DFT results

compound; space group; system; theory; remark; result
corundum (alumina); -; Mg_{Al}-Zn_{Al} associate, charge -1, spin 1/2, about C1 symmetry, nucleus: O with 3 Al at 1.82 to 1.92 Å and 1 Zn at 1.95 Å, 2.66 Å from the atom with the most spin; HSE06; HSE06, which gave the structure, may spread the hole too far; "isotropic ¹⁷O hyperfine coupling a -6.54 MHz; axial ¹⁷O hyperfine coupling b (A∥ = a + 2b) -7.30 MHz; quadrupole coupling eQVzz/h of ¹⁷O 2.51 MHz; field-gradient asymmetry η 0.62; net spin on the atom (in its Voronoi cell) 0.039 electrons; net s spin on the atom (in its PAW sphere) 0.001 electrons"
monoclinic hafnium oxide; -; In_{Hf}-La_{Hf} associate, charge -1, spin 1/2, about C1 symmetry, nucleus: O with 3 Hf at 2.05 to 2.13 Å, 2.74 Å from the atom with the most spin; r2SCAN on HSE06 geometries; "this charge is never the stable one; in a test radical the isotropic part was over 25% off the all-electron value"; "isotropic ¹⁷O hyperfine coupling a -5.58 MHz; axial ¹⁷O hyperfine coupling b (A∥ = a + 2b) -4.31 MHz"
baddeleyite (zirconia); -; C_{O}-Ta_{Zr} associate, charge 0, spin 1/2, on the O site with 4 Zr at a mean 2.21 Å, about C1 symmetry, nucleus: O with 3 Zr at 2.15 to 2.30 Å and 1 Ta at 2.28 Å, 2.63 Å from the atom with the most spin; PBEsol on HSE06 geometries; this charge is never the stable one; "isotropic ¹⁷O hyperfine coupling a -13.8 MHz; axial ¹⁷O hyperfine coupling b (A∥ = a + 2b) -5.29 MHz; quadrupole coupling eQVzz/h of ¹⁷O -1.54 MHz; net spin on the atom (in its Voronoi cell) 0.035 electrons"
rock-salt magnesium oxide; -; N_{O}-Na_{Mg} associate, charge +1, spin 1/2, about Cs symmetry, nucleus: O with 6 Mg at 2.09 to 2.15 Å, 2.71 Å from the atom with the most spin, mean of 2 alike; PBEsol on HSE06 geometries; this charge is never the stable one; "isotropic ¹⁷O hyperfine coupling a -2.65 MHz; axial ¹⁷O hyperfine coupling b (A∥ = a + 2b) -5.98 MHz; net spin on the atom (in its Voronoi cell) 0.036 electrons"
α-quartz silica; No. 154; point defect Ir_{i}, charge +2, spin 1/2, about C1 symmetry, nucleus: O with 2 Si at 1.63 to 1.66 Å and 1 Ir at 2.47 Å, 2.47 Å from the atom with the most spin; r2SCAN on HSE06 geometries; in a test radical the isotropic part was over 25% off the all-electron value; "isotropic ¹⁷O hyperfine coupling a -75.6 MHz; axial ¹⁷O hyperfine coupling b (A∥ = a + 2b) -11.9 MHz"
hafnon (hafnium silicate); -; Si_{Hf}-H_{i} associate, charge +2, spin 1/2, about C1 symmetry, nucleus: O with 1 Si at 1.58 Å, 1 H at 1.81 Å and 1 Hf at 2.10 Å, 2.55 Å from the atom with the most spin; HSE06; -; "isotropic ¹⁷O hyperfine coupling a -9.84 MHz; axial ¹⁷O hyperfine coupling b (A∥ = a + 2b) -11.7 MHz; quadrupole coupling eQVzz/h of ¹⁷O -3.05 MHz; field-gradient asymmetry η 0.61; net spin on the atom (in its Voronoi cell) 0.067 electrons; net s spin on the atom (in its PAW sphere) 0.002 electrons"
ordered Hf0.5Zr0.5O2; No. 7; Sr_{Hf}-Sr_{Hf} associate, polar orthorhombic phase, Hf and Zr in alternate (001) planes, charge -1, spin 1/2, about C1 symmetry, nucleus: O with 1 O at 2.06 Å, 1 Hf at 2.11 Å, 1 Zr at 2.11 Å and 1 Sr at 2.28 Å, with the most spin; DD-PBE0 on HSE06 geometries; this charge is never the stable one; "isotropic ¹⁷O hyperfine coupling a -58.3 MHz; axial ¹⁷O hyperfine coupling b (A∥ = a + 2b) -93.1 MHz; quadrupole coupling eQVzz/h of ¹⁷O -9.20 MHz; net spin on the atom (in its Voronoi cell) 0.572 electrons"
hexagonal La2O3; P-3m1; F on O's site next to Si on La's site, charge +1, spin 1/2, on the O site with 6 La at a mean 2.73 Å, about C1 symmetry, nucleus: O with 4 La at 2.32 to 2.43 Å, 4.57 Å from the atom with the most spin; PBEsol on HSE06 geometries; "this charge is never the stable one; the cell is far too small for this state"; "isotropic ¹⁷O hyperfine coupling a -0.31 MHz; axial ¹⁷O hyperfine coupling b (A∥ = a + 2b) -3.27 MHz; quadrupole coupling eQVzz/h of ¹⁷O 0.83 MHz; net spin on the atom (in its Voronoi cell) 0.068 electrons"
zircon (ZrSiO4); -; La_{Zr}-H_{i} associate, charge -1, spin 1/2, about C1 symmetry, nucleus: O with 1 Si at 1.60 Å and 2 Zr at 2.15 to 2.20 Å, 2.15 Å from the atom with the most spin; PBEsol on HSE06 geometries; this charge is never the stable one; "isotropic ¹⁷O hyperfine coupling a 5.05 MHz; axial ¹⁷O hyperfine coupling b (A∥ = a + 2b) -1.29 MHz; net spin on the atom (in its Voronoi cell) 0.030 electrons"
rutile TiO2; P42/mnm; Ir on Ti's site, charge +2, spin 3/2, about D2h symmetry, nucleus: O with 1 Ir at 1.90 Å and 2 Ti at 2.06 Å, 1.9 Å from the atom with the most spin, mean of 4 alike; r2SCAN on HSE06 geometries; in a test radical the isotropic part was over 25% off the all-electron value; "isotropic ¹⁷O hyperfine coupling a -10.5 MHz; axial ¹⁷O hyperfine coupling b (A∥ = a + 2b) 7.13 MHz"
cassiterite (SnO2); -; Re-for-Sn substitution, charge +2, spin 1/2, about D2h symmetry, nucleus: O with 1 Re at 1.94 Å and 2 Sn at 2.14 to 2.17 Å, 1.94 Å from the atom with the most spin, mean of 4 alike; r2SCAN on HSE06 geometries; in a test radical the isotropic part was over 25% off the all-electron value; "isotropic ¹⁷O hyperfine coupling a -6.37 MHz; axial ¹⁷O hyperfine coupling b (A∥ = a + 2b) -5.34 MHz"
beta-gallium oxide; -; N_{O}-Zn_{Ga} associate, charge +3, spin 1/2, on the Ga site with 4 O at a mean 1.84 Å and the O site with 3 Ga at a mean 1.91 Å, about Cs symmetry, nucleus: O with 3 Ga at 1.81 to 1.95 Å, 3.04 Å from the atom with the most spin; HSE06; -; "isotropic ¹⁷O hyperfine coupling a -3.78 MHz; axial ¹⁷O hyperfine coupling b (A∥ = a + 2b) -1.61 MHz; quadrupole coupling eQVzz/h of ¹⁷O 6.68 MHz; field-gradient asymmetry η 0.15; net spin on the atom (in its Voronoi cell) 0.006 electrons; net p spin on the atom (in its PAW sphere) 0.005 electrons"